{"compound": "rhombohedral LaCoS₃", "space_group": "R3m", "system": "at a pressure of 4.5 GPa", "method": "GGA-PBE", "atomic volume [Å³/atom]": 18}